1. orthorhombic lead zirconate, Ge<sub>Pb</sub> center, at the 4g position with 4 O nearest neighbors at 2.50 Å on average: r2SCAN with HSE06 band edges (remark: a charge may not be stable) lower end of the stable charge-state range -2 e
2. rutile magnesium fluoride (P4<sub>2</sub>/mnm, tetragonal), Ru<sub>i</sub> center: HSE (remark: a lower state may be missing; a further charge may be stable; this method missed its lab check) lower end of the stable charge-state range -2 e